Computed values

crystal	space group	system	method	result
PtCoO2	R-3m	Se substituting for Co, 1 in 7	TPSS	electronic DOS in a window of about ±0.4 eV centered on the Fermi energy 0.450 states/eV per atom
Nb₅Ir₇	Pmm2	-	HISS+SOC	electronic DOS in a window of about ±0.4 eV centered on the Fermi energy 0.611 states/eV per atom
La₃Zn₂Ga	P4/mmm	Ag-for-Zn substitution, site fraction 1/8	MGGAC	electronic DOS in a window of about ±0.4 eV centered on the Fermi energy 0.868 states/eV per atom
Sr₂AgSn₅	I4mm	Ge-for-Sn substitution (8-fold site), site fraction 1/20	HSE03	electronic DOS in a window of about ±0.4 eV centered on the Fermi energy 0.364 states/eV per atom
Hf₂Te₃Se₅	Pm	-	r²SCAN+SOC	electronic DOS in a window of about ±0.4 eV centered on the Fermi energy 0.139 states/eV per atom; ΔH_mix relative to HfTe₄ (P4/mcc) and HfSe₄ (P4/mcc) -1.450 meV/atom
Ag₅In₃	P3m1	neutral Ag monovacancy (site 2 of 5), 32-atom host supercell	WC	electronic DOS in a window of about ±0.4 eV centered on the Fermi energy 0.334 states/eV per atom
V₃Ir₅	Amm2	-	PBEsol+SOC	electronic DOS in a window of about ±0.4 eV centered on the Fermi energy 0.865 states/eV per atom
YCu₂Al₃	P6/mmm	Hg-for-Al substitution, site fraction 1/18	DFT-PBEsol	electronic DOS in a window of about ±0.4 eV centered on the Fermi energy 0.271 states/eV per atom
SrCaCuGe2Si	Fmmm	-	v2-sregTM	electronic DOS in a window of about ±0.4 eV centered on the Fermi energy 0.239 states/eV per atom
Nb2VMo5	I4/mmm	Ta substituting for Nb, 25% Ta	WC	electronic DOS in a window of about ±0.4 eV centered on the Fermi energy 0.643 states/eV per atom
Nb₉Ni₂Pt₁₆	C2/m	middle impurity pair	r²SCAN+SOC	electronic DOS in a window of about ±0.4 eV centered on the Fermi energy 0.575 states/eV per atom
Sc₃PTe	P2₁/m	Br-for-Te substitution, site fraction 1/6	mBEEF	electronic DOS in a window of about ±0.4 eV centered on the Fermi energy 0.735 states/eV per atom